Computed values

amorphous HfO2 with 6.7 OH per nm², N atom (bonded to 2 C and Si, and to Hf of the surface) of intact adsorbed SiH3(NEt2), coverage 0.84 per nm² by PBEsol ΔSCF on r2SCAN+rVV10 geometries (remark: its lab check passed, but had no case like this; one small patch, and a learned potential made the glass) -> N 1s core ionization energy (relative to the vacuum level of the surface with no adsorbate, calibrated using one experimental peak) 403.62 eV
clean NiSi(010) surface (indexed in Pnma with b as the shortest axis), N atom (bonded to H, C and Si) of intact adsorbed SiH2(NHtBu)2, coverage 0.44 per nm² by PBEsol ΔSCF on r2SCAN+rVV10 geometries (remark: its lab check passed, but had no case like this; the thin slab distorts; the surface is metastable, as it has a lower form) -> N 1s BE (vs. E_F, one-point calibration to experiment) 398.67 eV
surface-hydroxylated anatase TiO2(001) (4.7 OH_t/nm²), N atom (bonded to 2 C, and to Ti of the surface) of intact adsorbed pyridine, coverage 0.78 per nm² by PBEsol ΔSCF on r2SCAN+rVV10 geometries (remark: the real surface's full reconstruction is left out) -> N 1s core ionization energy (relative to the vacuum level of the surface with no adsorbate, calibrated using one experimental peak) 405.04 eV
bare (100) face of TiN, N atom (in NH2; bonded to 2 H, and to Ti of the surface) of the adsorbed product of the step NH3 → NH2* + H* (NH3 dissociates at a bond to H), coverage 0.86 per nm² by RPBE ΔSCF on r2SCAN+rVV10 geometries (remark: its lab check passed, but had no case like this; the program warned about the relaxation's electronic state; the product may have lower forms) -> N 1s BE (vs. E_F, one-point calibration to experiment) 397.34 eV, nitrogen 1s core-electron binding energy shift (ΔCEBE) from the same level in the substrate 0.12 eV
clean Cu(111) surface, N atom (bonded to 2 C and P; one of 3 alike) of intact adsorbed P(NMe2)3, coverage 1.14 per nm² by RPBE ΔSCF on r2SCAN+rVV10 geometries (remark: its lab check passed, but had no case like this; the hole is probably overscreened in this small cell) -> N 1s BE (vs. E_F, one-point calibration to experiment) 399.40 eV
β-Si3N4(0001) surface with 6.0 NH2 and 6.0 NH groups per nm², N atom (in C8H21N3Ta; bonded to 2 H and Ta) of the adsorbed product of the step N-Ta(NtBu)(NEt2)2* + NH3 → N-Ta(NtBu)(NH2)(NEt2)* + HNEt2 (earlier: Ta(NtBu)(NEt2)3 binds at N-H and loses NEt2 as HNEt2), coverage 0.67 per nm² by r2SCAN ΔSCF on r2SCAN+rVV10 geometries (remark: its lab check passed, but had no case like this; the product may have lower forms) -> N 1s core ionization energy (relative to the vacuum level of the surface with no adsorbate, calibrated using one experimental peak) 402.52 eV, nitrogen 1s core-electron binding energy shift (ΔCEBE) from the same level in the substrate 2.10 eV, N 1s core-level shift excluding final-state screening, relative to the same line of the substrate 1.35 eV, final-state contribution to the N 1s core-level shift relative to the substrate peak 0.75 eV
hydroxylated monoclinic ZrO2(-111) surface (4.5 bridging OH/nm²), N atom (bonded to 2 C and Ta; one of 5 alike) of intact adsorbed Ta(NMe2)5, coverage 0.75 per nm² by r2SCAN ΔSCF on r2SCAN+rVV10 geometries (remark: its lab check passed, but had no case like this; at best metastable, as a reacted form is lower; a bond of the surface opens) -> N 1s core ionization energy (relative to the vacuum level of the surface with no adsorbate, calibrated using one experimental peak) 401.66 eV
bare AlN(10-10), surface N atom (bonded to 2 Al, and to C of the adsorbate; 0.1 Å above the adsorbate-free surface's top heavy atom) beside intact adsorbed Mo(CO)6, coverage 1.08 per nm² by r2SCAN ΔSCF on r2SCAN+rVV10 geometries (remark: its lab check passed, but had no case like this; a bond of the surface opens) -> N 1s core ionization energy (relative to the vacuum level of the surface with no adsorbate, calibrated using one experimental peak) 401.52 eV, nitrogen 1s core-electron binding energy shift (ΔCEBE) from the same level in the substrate 0.41 eV, N 1s core-level shift excluding final-state screening, relative to the same line of the substrate 0.32 eV, final-state contribution to the N 1s core-level shift relative to the substrate peak 0.09 eV
clean Ge(100)-p(2×2) surface with asymmetric dimers, N atom (bonded to 2 C and Ti; one of 2 alike) of intact adsorbed Ti(NMe2)4, coverage 0.78 per nm² by HSE06 ΔSCF on r2SCAN+rVV10 geometries (remark: its lab check passed, but had no case like this; less sure, as electrons probably drifted into a level that the hole pulls down) -> N 1s core ionization energy (relative to the vacuum level of the surface with no adsorbate, calibrated using one experimental peak) 402.99 eV
bare (10-10) face of GaN, surface N atom (bonded to 3 Ga, and to Al of the adsorbate; 0.1 Å above the adsorbate-free surface's top heavy atom; one of 2 alike) beside reacted AlEt3 (split into C2H5Al (on Ga and N) and 2 × C2H5 (on Ga)), coverage 1.01 per nm² by HSE06 ΔSCF on r2SCAN+rVV10 geometries (remark: its lab check passed, but had no case like this; other products may be lower) -> N 1s core ionization energy (relative to the vacuum level of the surface with no adsorbate, calibrated using one experimental peak) 401.61 eV, nitrogen 1s core-electron binding energy shift (ΔCEBE) from the same level in the substrate -0.18 eV
clean Si(100)-p(2×2) surface with asymmetric dimers, N atom (in C12H29N3Ta; bonded to 2 C and Ta; one of 2 alike) of reacted Ta(NtBu)(NEt2)3 (split into C12H29N3Ta (on Si) and C4H10N (on Si)), coverage 0.42 per nm² by r2SCAN ΔSCF on r2SCAN+rVV10 geometries (remark: its lab check passed, but had no case like this; other products may be lower) -> N 1s core ionization energy (relative to the vacuum level of the surface with no adsorbate, calibrated using one experimental peak) 403.64 eV
(2×2)-O/Ru(0001) (0.25 ML, hcp hollow), N atom (bonded to 2 C and Si, and to Ru of the surface; one of 2 alike) of intact adsorbed SiH2(NMe2)2, coverage 0.99 per nm² by r2SCAN ΔSCF on r2SCAN+rVV10 geometries (remark: its lab check passed, but had no case like this; at best metastable, as a reacted form is lower; a bond of the surface opens) -> N 1s BE (vs. E_F, one-point calibration to experiment) 398.01 eV
hydroxyl-covered hexagonal La2O3(0001) bearing 10.0 OH groups per square nanometer, N atom (in C6H18N3Ti; bonded to 2 C and Ti; accepting an H bond from O; one of 3 alike) of the adsorbed product of the step O-H* + Ti(NMe2)4 → O-Ti(NMe2)3* + HNMe2, coverage 0.83 per nm² by HSE06 ΔSCF on r2SCAN+rVV10 geometries (remark: its lab check passed, but had no case like this; one of several forms of this termination; the surface is metastable, as it has a lower form; the product may have lower forms; a little less sure, as it converged slowly) -> N 1s core ionization energy (relative to the vacuum level of the surface with no adsorbate, calibrated using one experimental peak) 401.31 eV
α-cristobalite SiO2(101) surface with 2.4 OSi(CH3)3 and 2.4 OH groups per nm², N atom (in a molecule with no bond to the surface; bonded to 2 C and Hf; one of 3 alike) of intact adsorbed HfCp(NMe2)3, coverage 0.61 per nm² by HSE06 ΔSCF on r2SCAN+rVV10 geometries (remark: its lab check passed, but had no case like this; one of several forms of this termination) -> N 1s core ionization energy (relative to the vacuum level of the surface with no adsorbate, calibrated using one experimental peak) 402.13 eV
amorphous ZrO2 between TiN(001) electrodes with 5.2 more O per nm², N atom (bonded to 6 Ti at 2.07 to 2.15 Å; 3.0 Å from the defect's centre; 2.2 Å into the electrode from the electrode's other outer plane) at O on N's site (4.3 Å into the electrode from the electrode's outer plane) in a stack by r2SCAN ΔSCF (remark: atoms' shifts narrowly missed their lab check; one small model of the interface) -> Fermi-level-referenced N 1s binding energy (calibrated with one measured line) 397.22 eV, E_B(N 1s) − mean E_B(N 1s, defect-free electrode interior) -0.06 eV
clean β-Ga2O3(010) surface, N atom (in H8NSi3; bonded to 3 Si, and to Ga of the surface) of reacted trisilylamine (split into H8NSi3 (on Ga and O) and H (on Ga)), coverage 0.73 per nm² by PBEsol ΔSCF on r2SCAN+rVV10 geometries (remark: its lab check passed, but had no case like this; the surface is metastable, as it has a lower form; other products may be lower) -> N 1s core ionization energy (relative to the vacuum level of the surface with no adsorbate, calibrated using one experimental peak) 405.03 eV
bare (110) face of GaAs, N atom (in C2H6N; bonded to 2 C, and to Ga of the surface) of the adsorbed product of the step Ti(NMe2)4 → Ti(NMe2)3* + NMe2*, coverage 0.74 per nm² by HSE06 ΔSCF on r2SCAN+rVV10 geometries (remark: its lab check passed, but had no case like this; the product may have lower forms) -> N 1s core ionization energy (relative to the vacuum level of the surface with no adsorbate, calibrated using one experimental peak) 402.21 eV